compound  case  theory  remark  initial-state chemical shift of the Ga 1s binding energy from its mean in the defect-free film [eV]  Ga 1s binding energy shift in the initial-state approximation, relative to the same atom without the defect [eV]
amorphous InGaZnO4 of low density (5.53 g/cm³)  Ga atom (neighbours O at 1.85, 1.88 and 1.88 Å; H at 1.55 Å; nearest metal Zn at 3.09 Å; 1.55 Å from the defect) at an O vacancy holding one H (charge -1; as H on metal; the missing O was bonded to 1 Ga and 2 Zn; nearest metals Ga at 1.6 Å, Zn at 2.4 Å, Zn at 2.8 Å, Zn at 3.3 Å and Ga at 3.3 Å)  r2SCAN meta-GGA  not checked against measurements; a learned potential made the glass; metals trap two of the electrons, and in HSE06 such forms are almost never as stable as charge +1; without the cell's charged background, about 0.2 eV higher per unit of positive charge; with the core hole its sign may differ  0.22  0.21
gallium zinc oxide (amorphous, 1 Ga per 1 Zn)  Ga atom (bonded to 4 O; 3.99 Å from the defect) at interstitial H (charge +1; as a hydroxyl; nearest metals Zn at 2.3 Å, Zn at 2.4 Å, Zn at 2.5 Å, Zn at 2.8 Å and Zn at 3.2 Å)  r2SCAN meta-GGA  not checked against measurements; a learned potential made the glass; without the cell's charged background, about 0.2 eV higher per unit of positive charge; with the core hole its sign may differ  -0.19  0.12
amorphous In-Ga-Zn oxide (In:Ga:Zn = 4:1:1)  Ga atom (bonded to 5 O; 3.95 Å from the defect) at an O vacancy holding one H (charge +1; as H on metal; the missing O was bonded to 3 In and 1 Ga; nearest metals In at 2.1 Å, Ga at 2.2 Å, In at 2.3 Å, In at 2.7 Å and Zn at 3.0 Å)  r2SCAN meta-GGA  not checked against measurements; a learned potential made the glass; without the cell's charged background, about 0.2 eV higher per unit of positive charge; with the core hole its sign may differ  0.41  0.16
amorphous Ga-Zn oxide (Ga:Zn = 2:1)  Ga atom (bonded to 4 O; 3.23 Å from the defect) at an O vacancy holding two H (charge +2; as one H on metal and a hydroxyl; the missing O was bonded to 3 Ga; nearest metals Ga at 1.6 Å, Ga at 2.0 Å, Ga at 2.3 Å, Zn at 3.1 Å and Ga at 3.2 Å)  r2SCAN meta-GGA  not checked against measurements; a learned potential made the glass; without the cell's charged background, about 0.2 eV higher per unit of positive charge; with the core hole its sign may differ  0.35  0.60
amorphous Ga2O3  Ga atom (with a share of the trapped electrons; neighbours O at 1.88, 1.90 and 1.91 Å; nearest metal Ga at 2.49 Å; 3.48 Å from the defect) at interstitial H (charge -1; as a hydroxyl; nearest metals Ga at 2.6 Å, Ga at 2.6 Å, Ga at 2.8 Å, Ga at 2.8 Å and Ga at 2.9 Å)  r2SCAN meta-GGA  not checked against measurements; a learned potential made the glass; metals trap two of the electrons, and in HSE06 such forms are almost never as stable as charge +1; without the cell's charged background, about 0.2 eV higher per unit of positive charge; with the core hole its sign may differ  -0.45  -0.49
amorphous oxide with a metal composition of In:Ga:Zn = 1:3:2  Ga atom (bonded to 4 O; 3.94 Å from the defect) at an O vacancy holding one H (charge -1; as H on metal; the missing O was bonded to 1 In and 3 Ga; nearest metals Ga at 1.8 Å, Ga at 2.2 Å, In at 2.2 Å, Ga at 2.4 Å and Ga at 3.0 Å)  r2SCAN meta-GGA  not checked against measurements; a learned potential made the glass; metals trap two of the electrons, and in HSE06 such forms are almost never as stable as charge +1; includes a lasting rearrangement of the glass; without the cell's charged background, about 0.2 eV higher per unit of positive charge; with the core hole its sign may differ  0.19  -0.05
indium gallium oxide (amorphous, 3 In per 1 Ga)  Ga atom (bonded to 5 O; to 4 O without the defect; 2.86 Å from the defect) at interstitial H (charge -1; as a hydroxyl; nearest metals In at 2.6 Å, In at 2.6 Å, In at 2.7 Å, Ga at 2.8 Å and Ga at 2.9 Å)  r2SCAN meta-GGA  not checked against measurements; a learned potential made the glass; it may ionize in a larger cell; metals trap two of the electrons, and in HSE06 such forms are almost never as stable as charge +1; without the cell's charged background, about 0.2 eV higher per unit of positive charge; with the core hole its sign may differ  0.13  0.03
amorphous In-Ga-Zn oxide (In:Ga:Zn = 1:4:1)  Ga atom (bonded to 4 O; 2.80 Å from the defect) at interstitial H (charge -1; as a hydroxyl; nearest metals Ga at 2.4 Å, Zn at 2.5 Å, Zn at 2.5 Å, Ga at 2.8 Å and In at 3.0 Å)  r2SCAN meta-GGA  not checked against measurements; a learned potential made the glass; it may ionize in a larger cell; metals trap two of the electrons, and in HSE06 such forms are almost never as stable as charge +1; without the cell's charged background, about 0.2 eV higher per unit of positive charge; with the core hole its sign may differ  -0.12  0.16
amorphous oxide with a metal composition of In:Ga:Zn = 5:1:3  Ga atom (bonded to 4 O; 3.92 Å from the defect) at an O vacancy (charge +2; the missing O was bonded to 2 In and 1 Zn; nearest metals Zn at 2.0 Å, In at 2.4 Å, In at 2.5 Å, In at 3.4 Å and In at 3.5 Å)  r2SCAN meta-GGA  not checked against measurements; a learned potential made the glass; without the cell's charged background, about 0.2 eV higher per unit of positive charge; with the core hole its sign may differ  0.12  0.03
indium gallium oxide (amorphous, 1 In per 1 Ga)  Ga atom (with a share of the trapped electrons; neighbours O at 1.86, 1.87 and 1.94 Å; nearest metal In at 2.53 Å; 2.6 Å from the defect) at interstitial H (charge -1; as a hydroxyl; nearest metals Ga at 2.6 Å, In at 2.6 Å, In at 2.6 Å, In at 2.7 Å and In at 3.2 Å)  r2SCAN meta-GGA  not checked against measurements; a learned potential made the glass; it may ionize in a larger cell; metals trap two of the electrons, and in HSE06 such forms are almost never as stable as charge +1; without the cell's charged background, about 0.2 eV higher per unit of positive charge; with the core hole its sign may differ  -0.03  -0.14
amorphous oxide with a metal composition of In:Ga:Zn = 2:3:1  Ga atom (bonded to 4 O; 3.71 Å from the defect) at interstitial H (charge -1; as H on metal; nearest metals Ga at 1.8 Å, In at 2.0 Å, Ga at 2.8 Å, Ga at 3.0 Å and Ga at 3.2 Å)  r2SCAN meta-GGA  not checked against measurements; a learned potential made the glass; usually not the lowest form at this charge; without the cell's charged background, about 0.2 eV higher per unit of positive charge; with the core hole its sign may differ  -0.56  0.01
amorphous oxide with a metal composition of In:Ga:Zn = 1:1:2  Ga atom (bonded to 4 O; 2.91 Å from the defect) at interstitial H (charge +1; as a hydroxyl; nearest metals In at 2.5 Å, In at 2.6 Å, Zn at 2.7 Å, In at 2.8 Å and Zn at 2.8 Å)  r2SCAN meta-GGA  not checked against measurements; a learned potential made the glass; without the cell's charged background, about 0.2 eV higher per unit of positive charge; with the core hole its sign may differ  -0.17  0.02
indium gallium oxide (amorphous, 1 In per 2 Ga)  Ga atom (bonded to 5 O; 2.44 Å from the defect) at an O vacancy holding two H (charge +2; as one H on metal and a hydroxyl; the missing O was bonded to 4 Ga; nearest metals Ga at 1.8 Å, Ga at 2.0 Å, Ga at 2.2 Å, Ga at 2.2 Å and Ga at 3.3 Å)  r2SCAN meta-GGA  not checked against measurements; a learned potential made the glass; without the cell's charged background, about 0.2 eV higher per unit of positive charge; with the core hole its sign may differ  0.43  0.41
amorphous In-Ga-Zn oxide (In:Ga:Zn = 1:2:1)  Ga atom (bonded to 5 O; 3.80 Å from the defect) at an O vacancy holding one H (charge +1; as H on metal; the missing O was bonded to 1 In, 1 Ga and 1 Zn; nearest metals Ga at 1.8 Å, In at 2.1 Å, Zn at 2.5 Å, Ga at 2.8 Å and Zn at 3.4 Å)  r2SCAN meta-GGA  not checked against measurements; a learned potential made the glass; without the cell's charged background, about 0.2 eV higher per unit of positive charge; with the core hole its sign may differ  -0.26  0.04
indium gallium oxide (amorphous, 2 In per 1 Ga)  Ga atom (bonded to 6 O; 3.63 Å from the defect) at an O vacancy holding one H (charge +1; as H on metal; the missing O was bonded to 2 In and 1 Ga; nearest metals In at 2.0 Å, In at 2.1 Å, Ga at 2.8 Å, In at 3.1 Å and Ga at 3.2 Å)  r2SCAN meta-GGA  not checked against measurements; a learned potential made the glass; includes a lasting rearrangement of the glass; without the cell's charged background, about 0.2 eV higher per unit of positive charge; with the core hole its sign may differ  -0.31  0.00
amorphous oxide with a metal composition of In:Ga:Zn = 1:1:4  Ga atom (bonded to 4 O; 3.81 Å from the defect) (the lower in shift of 2 such) at interstitial H (charge -1; as H on metal; nearest metals Zn at 1.6 Å, Zn at 1.7 Å, Zn at 2.9 Å, Ga at 3.2 Å and In at 3.5 Å)  r2SCAN meta-GGA  not checked against measurements; a learned potential made the glass; usually not the lowest form at this charge; includes a lasting rearrangement of the glass; without the cell's charged background, about 0.2 eV higher per unit of positive charge; with the core hole its sign may differ  -0.41  0.12
amorphous oxide with a metal composition of In:Ga:Zn = 2:1:2  Ga atom (bonded to 5 O; to 4 O without the defect; 3.66 Å from the defect) at an O vacancy (charge +2; the missing O was bonded to 2 In, 1 Ga and 1 Zn; nearest metals Zn at 1.9 Å, Ga at 2.0 Å, In at 2.4 Å, In at 2.6 Å and Ga at 3.3 Å)  r2SCAN meta-GGA  not checked against measurements; a learned potential made the glass; without the cell's charged background, about 0.2 eV higher per unit of positive charge; with the core hole its sign may differ  0.09  -0.16
amorphous oxide with a metal composition of In:Ga:Zn = 1:3:6  Ga atom (bonded to 5 O; 2.38 Å from the defect) at interstitial H (charge +1; as a hydroxyl; nearest metals Zn at 2.4 Å, Ga at 2.4 Å, Ga at 2.5 Å, Ga at 2.5 Å and Zn at 2.6 Å)  r2SCAN meta-GGA  not checked against measurements; a learned potential made the glass; includes a lasting rearrangement of the glass; without the cell's charged background, about 0.2 eV higher per unit of positive charge; with the core hole its sign may differ  0.25  0.18
amorphous In-Ga-Zn oxide (In:Ga:Zn = 3:2:1)  Ga atom (bonded to 4 O; 3.82 Å from the defect) at interstitial H (charge -1; as a hydroxyl; nearest metals Zn at 2.3 Å, In at 2.5 Å, Ga at 2.6 Å, In at 2.8 Å and In at 3.4 Å)  r2SCAN meta-GGA  not checked against measurements; a learned potential made the glass; it may ionize in a larger cell; metals trap two of the electrons, and in HSE06 such forms are almost never as stable as charge +1; without the cell's charged background, about 0.2 eV higher per unit of positive charge; with the core hole its sign may differ  0.05  0.07
amorphous In-Ga oxide (In:Ga = 1:5)  Ga atom (bonded to 5 O; to 6 O without the defect; 2.45 Å from the defect) at an O vacancy holding one H (charge -1; as H on metal; the missing O was bonded to 1 In and 2 Ga; nearest metals Ga at 1.9 Å, In at 2.0 Å, Ga at 2.4 Å, Ga at 3.4 Å and Ga at 3.6 Å)  r2SCAN meta-GGA  not checked against measurements; a learned potential made the glass; metals trap two of the electrons, and in HSE06 such forms are almost never as stable as charge +1; without the cell's charged background, about 0.2 eV higher per unit of positive charge; with the core hole its sign may differ  -0.25  -0.11